Simulation summary

Crystal	Symmetry	Case	Theory	Remark	Result
Mg3Y3AuAgCu	P3	neutral Ag-on-Mg antisite, 27-atom cell, from the pure elements	SevenNet-0 (machine-learned potential)	-	formation enthalpy -0.18 eV
face-centered cubic Ag	-	lead on a lattice site (Pb_Ag), 1 in every 27 substituted	r²SCAN	-	unit cell dimension a 4.136 Å; average distance from the impurity site to the 12 nearest atoms 2.978 Å; per-atom volume change ΔV/V_0 2.409 %
cubic Ba2ZrSnO6	#225	gallium atom occupying a tin lattice site (Ga_Sn), 1 in every 4 substituted	GGA-PBEsol	doubtful	total spin moment per cell 0.294 μ_B; largest local magnetic moment (spin contribution) 0.028 μ_B
Au8Al	C2/m	neutral C interstitial, 27-atom cell, Au-rich	HSE	doubtful: it includes the strain energy of another functional's geometry	formation enthalpy 4.26 eV
HfMnO4	P2/c	-	r²SCAN	not the ground state	largest local magnetic moment (spin contribution) 2.574 μ_B
monoclinic Cr2Hf2C3	#12	(001) surface plane, 4.8 Å slab	HSE03	doubtful: it includes the strain energy of another functional's geometry	surface energy γ 1.88 J m⁻²
trigonal AlB2P3	#156	neutral vacancy on the aluminum sublattice (V_Al) (site 1 of 2), supercell of 36 atoms	LAK	-	calculated energy gap between occupied and unoccupied states 0.000 eV
orthorhombic WIr2Rh	#38	neutral antisite rhodium on the tungsten sublattice (Rh_W) (site 2 of 2), supercell of 32 atoms	r²SCAN	-	average DOS within approximately ±0.4 eV of the Fermi level 0.730 states/eV per atom
hexagonal ordered GaTe0.5Se0.5	#186	-	rev-vdW-DF2	-	volume per atom 27.9 Å3/atom
orthorhombic W2Co3	#43	-	PET-OMat-S (machine-learned potential)	-	ΔH_f 0.09 eV atom⁻¹
TlSe-type In0.5Ga0.5Te	#140	nickel atom occupying a gallium lattice site (Ni_Ga), 1 in every 8 substituted	HSE	-	largest local magnetic moment (spin contribution) 1.386 μ_B
orthorhombic Na2PdSe2	#36	chlorine atom occupying a selenium lattice site (Cl_Se) (site 2 of 2), doped with 8.33% chlorine	r²SCAN	-	total spin moment per cell 1 μ_B; largest local magnetic moment (spin contribution) 0.254 μ_B